Simulation summary

With DFT-PBEsol, we obtain for Al substituting for B (site 1 of 3) in YB4 [P4/mbm] (1 in 32) an energy of substitution of 5.3 eV.

With PBEsol+DMFT, we obtain for As4Ca2MnPd3 [P-4m2, No. 115] a largest local d moment surviving at long times in the paramagnet of 3.668 Bohr magnetons and a max. d-shell μ_inst of 3.802 Bohr magnetons.

Calculations on Ca2NP3SnZr [Pm, No. 6] with DFT (r2SCAN) yield an average volume per atom of 20 Å³ per atom.

With DFT (r2SCAN), we obtain for a substitutional Zr impurity at the Sc site (Zr_{Sc}) in GePt5Sc2 [Pbam, No. 55] (substitution level 1/8) a lattice parameter along the a axis of 5.668 Å, a lattice constant b of 11.36 Å, a c of 3.991 Å, an average nearest-neighbor distance at the 12-coordinate dopant site of 2.852 Å and a volume change per atom of 0.579 %.

With DFT (r2SCAN), we obtain for Ni substituting for Co (site 2 of 3) in LuCo3 [C2/m] (1 in 27) (remark: doubtful: this method may have relaxed the cell to another structure than the given one) an energy of substitution of -0.1 eV.

With PBEsol+DMFT, we obtain for a neutral Pd monovacancy (V_{Pd}) in Ni5Pd4 [I4/mmm, No. 139] (27-atom supercell) a largest local d moment surviving at long times in the paramagnet of 0.697 Bohr magnetons and a max. d-shell μ_inst of 1.060 Bohr magnetons.

Calculations on TiVZn4 [P4/mmm] with DFT-PBEsol yield a bulk modulus B_0 of 126 GPa.

With DFT (LDA), we obtain for AgLaOSe [P4/nmm, No. 129] a CBM effective mass of 0.22 m₀.

Calculations on AlIrRhW [I4/mmm, No. 139] with hybrid DFT (HSE06) yield a bulk modulus B_0 of 293 GPa.

With MACE-MPA-0 (machine-learned potential), we obtain for MoMn2Ga [Fm-3m] a speed of sound (longitudinal, polycrystalline) of 6.414 km/s, a v_t (polycrystal) of 3.441 km/s and a θ_D from the mean sound velocity of 484.4 K.

Calculations on a neutral N monovacancy (V_{N}) (next to 4 In and 2 Sc) in InN2Sc [C2/c, No. 15] (32-atom supercell, referenced to the pure elements) with MS1 (remark: doubtful: it includes the strain energy of another functional's geometry) yield a formation energy of 2.2 eV.

Calculations on a neutral S monovacancy (V_{S}) (site 2 of 5) in S5Se3Sn3Ti [P1, No. 1] (24-atom supercell) with OFR2 yield a density of states within about 0.4 eV of the Fermi energy of 0.146 states/eV per atom.

Calculations on a neutral Zr monovacancy (V_{Zr}) in InIr2Zr [P4/mmm, No. 123] (32-atom supercell, referenced to the pure elements) with r2SCAN+SOC yield a formation energy of 2.8 eV.

With hybrid DFT (HSE06), we obtain for a substitutional Zn impurity at the Al site (Zn_{Al}) in Al2LaY [Fm-3m, No. 225] (substitution level 1/16) an energy of substitution of 0.1 eV.

Calculations on a (010) film of AlAu2Zn2 (ca. 14 Å thick, in the ordered crystal's own setting, outermost Au sites occupied by Cu) with DFT (r2SCAN) (remark: doubtful: the cells may differ in a second way, such as a distortion that only some of them made, so their differences needn't come from the stated change) yield a WF of 4.5 eV.

Calculations on a substitutional Fe impurity at the Co site (Fe_{Co}) in Heusler AlCo2Ti [Fm-3m, No. 225] (substitution level 1/16) with DFT-PBEsol yield a lattice parameter along the a axis of 5.758 Å, an average nearest-neighbor distance at the 8-coordinate dopant site of 2.486 Å and a volume change per atom of -0.179 %.

With DFT (LDA), we obtain for the (100) facet of Ir2PdSi2 [P4/mbm, No. 127] (14.0 Å thick) a density of states within about 0.2 eV of the Fermi energy of 0.435 states/eV per atom.

Calculations on a sheet of GeSSe3Sn [Cm, No. 8] (2L) with PBEsol+D3(BJ) (remark: doubtful: the gap is so narrow that the bands may be crossed or inverted) yield a calculated band gap of 0.1 eV.

With HSE12s, we obtain for the (10-10) surface of Nb2IrCo3 [P63/mmc] (12.3 Å film) (remark: doubtful: the cells may be in different spin or electronic states, so their differences needn't come from the stated change) a density of states within about 0.2 eV of the Fermi energy of 0.647 states/eV per atom.

With DFT (r2SCAN), we obtain for the (101) surface of Ti3Mo2Al [P4/mmm] (12.1 Å film) a surface energy per unit area of 2.5 J/m^2.

With DFT (r2SCAN), we obtain for CsRb3Cd2Sn2Te8 [P222] an average volume per atom of 38 Å³ per atom.

Calculations on Hf2TiN3 [P21/m] with PET-OMAD-S (machine-learned potential) yield an average volume per atom of 11 Å³ per atom.

With hybrid DFT (HSE06), we obtain for a (110) film of AuCuMgY (about 7 Å thick, with lithium in place of the outermost gold) a WF of 3.2 eV.

Calculations on the (110) facet of half-Heusler RuSbV (12.7 Å thick) with hybrid DFT (HSE06) yield an ionisation energy of 4.7 eV.

With DFT (r2SCAN), we obtain for the (11-20) facet of AlRu4Ta3 [R-3m, No. 166] (8.7 Å thick) a WF of 4.7 eV.

With hybrid DFT (HSE06), we obtain for the (100) facet of BrCs2I3Pb [Immm, No. 71] (8.8 Å thick) a surface energy per unit area of 0.1 J/m^2.

With DFT (LDA), we obtain for the (001) facet of CuSn2 [Pnma, No. 62] (5.9 Å thick) a density of states within about 0.2 eV of the Fermi energy of 0.436 states/eV per atom.

Calculations on Si substituting for Ga (site 4 of 4) in Sc2TiGa9 [P4/mmm] (1 in 18) with DFT (r2SCAN) yield an energy of substitution of 0.6 eV.

With hybrid DFT (HSE06), we obtain for Cu2HgS3SeSn [Cm, No. 8] a calculated band gap of 0.7 eV.

With DFT (LDA), we obtain for a neutral Zr-on-Zn antisite defect (Zr_{Zn}) in GaZnZr4 [P4/mcc, No. 124] (24-atom supercell) (remark: doubtful: the average over energy may be far from the value at the Fermi level itself, and can even change the other way) a density of states within about 0.4 eV of the Fermi energy of 1.083 states/eV per atom.

With DFT (r2SCAN), we obtain for the (100) facet of CoGe2RuSr [I-4m2, No. 119] (8.2 Å thick) a surface energy per unit area of 1.5 J/m^2.

Calculations on a (001) film of IrPt (about 8 Å thick, with Co for the outermost Ir) with hybrid DFT (HSE06) (remark: doubtful) yield a WF of 4.6 eV.